Calculated properties

Q: What does MACE-MPA-0 (machine-learned potential) give for the magnesium zinc oxide Mg2ZnO3 (Immm, #71)?
A: The heat of formation is -2.37 eV atom⁻¹.

Q: What does r2SCAN meta-GGA give for Sr2MgWO6 (P4/mcc) (remark: doubtful)?
A: The electron effective mass m* is 1.36 mₑ.

Q: What does DFT-LDA give for the zinc cadmium telluride ZnCd3Te4 (P-43m, #215) (-2.4% uniaxial strain along [110])?
A: The density is 6.065 g/cm³, the mean nearest-neighbour (NN) spacing is 2.670 Å, the shortest bond length from Zn to its first coordination sphere is 2.608 Å, the distance from Zn to its farthest first-shell neighbor is 2.620 Å and the average Poisson strain is 0.793 %.

Q: What does DFT-LDA give for ScHO2 (Cmc2_1, #36) (remark: doubtful: it includes the strain energy of another functional's geometry)?
A: The heat of formation is -2.96 eV atom⁻¹.
As measured, ScHO2 (orthorhombic) has a formation enthalpy of -1093.3 kJ/mol, or -2.8328 eV/atom (298 K).

Q: What does rev-vdW-DF2 give for the iron niobium telluride FeNbTe4 (P2/m, #10) (at 3 GPa)?
A: The average DOS within approximately ±0.2 eV of the Fermi level is 0.572 states/eV per atom, the spin polarisation of the electronic states near the Fermi level is -11.86 % and the maximum local spin moment is 0.639 μ_B.

Task: estimate the LAK result for the hafnium niobium oxide HfNbO4 (Cmmm, #65) (remark: doubtful: it includes the strain energy of another functional's geometry).
Answer: heat of formation -3.33 eV atom⁻¹

Q: What does r²SCANh give for HfSiO4 (P-42_1m, #113)?
A: The theoretical minimum direct band gap is 4.602 eV.

Task: estimate the DFT (PBEsol) result for a sheet of GeBiSbSe4 (remark: doubtful).
Answer: conduction band minimum below the vacuum level 5.60 eV

Task: estimate the HSE06 hybrid DFT result for GaScSi2O7 (C2, #5).
Answer: theoretical minimum direct band gap 5.853 eV

Q: What does DFT (PBEsol) give for the cadmium mercury selenide Cd5HgSe6 (Cm, #8)?
A: The lattice constant a is 15.94 Å, the unit-cell edge length b is 4.317 Å, the c is 10.27 Å, the density is 6.029 g/cm³, the mean nearest-neighbour (NN) spacing is 2.638 Å and the lattice angle β of the conventional cell is 105.4 degrees.

Task: estimate the DFT (PBEsol) result for the sodium zinc oxide Na2Zn2O3 (P4_32_12, #96) (-1% biaxial strain in the (100) plane).
Answer: electron effective mass m* 0.25 mₑ

Q: What does revTPSS give for monoclinic WO3 (P21/c) (-0.8% uniaxial strain along [001]) (remark: doubtful: the cells may differ in a second way, such as a distortion that only some of them made, so their differences needn't come from the stated change)?
A: The electron effective mass m* is 0.44 mₑ.
Experimentally, unstrained WO3 (P21/c) has an electron mass of 0.9 m_e (298 K, approximate value).

Task: estimate the DFT-LDA result for the lanthanum aluminum oxide LaAlO3 (P3m1, #156).
Answer: heat of formation -3.15 eV atom⁻¹
In experiments on LaAlO3 (perovskite, R-3c), the formation enthalpy is -1801.6 kJ/mol (298 K).

Task: estimate the DFT (PBEsol) result for ZrTiNbN3 (P3m1).
Answer: average volume per atom 10.5 Å^3/atom

Q: What does r2SCAN meta-GGA give for Sn3Si5C4Ge4 (P3m1) (at 10 GPa)?
A: The relative change in volume ΔV/V0 is -8.187 %.

Q: What does DFT (PBE) give for PtAu (P4/mmm) (remark: doubtful: it includes the strain energy of another functional's geometry)?
A: The total-energy difference E − E(ordered R-3m) is 52.44 meV per atom.

Task: estimate the DFT (PBEsol) result for zincblende SiGe (F-43m, #216).
Answer: heat of formation 0.03 eV atom⁻¹

Task: estimate the DFT (PBEsol) result for LiCu3O2 (R-3m).
Answer: bulk modulus B0 96 GPa

Task: estimate the DFT (PBEsol) result for InB3Sb4 (Pm, #6).
Answer: average DOS within approximately ±0.2 eV of the Fermi level 0.157 states/eV per atom

Task: estimate the WC result for Pt2PdCoSi4 (Pm) (remark: doubtful: it includes the strain energy of another functional's geometry).
Answer: heat of formation -0.67 eV atom⁻¹

Task: estimate the DFT (PBEsol) result for the nickel niobium oxide NiNbO4 (Immm, #71) (on the lattice of FeNbO4).
Answer: magnetic moment per atom 0.00 μB per atom

Q: What does DFT (PBEsol) give for intermetallic PdCoPt3Ni3 (P-4m2, #115)?
A: The average DOS within approximately ±0.2 eV of the Fermi level is 1.167 states/eV per atom, the spin polarisation of the electronic states near the Fermi level is -55.26 % and the maximum local spin moment is 2.034 μ_B.

Q: What does HSE06@PBE give for the indium gallium aluminum oxide In2GaAlO6 (R3, #146) (+2% biaxial strain in the (11-20) plane)?
A: The theoretical minimum direct band gap is 3.643 eV.

Q: What does DFT-LDA give for the rubidium niobium oxide Rb3NbO8 (I-42m, #121) (remark: doubtful: it includes the strain energy of another functional's geometry)?
A: The heat of formation is -1.67 eV atom⁻¹.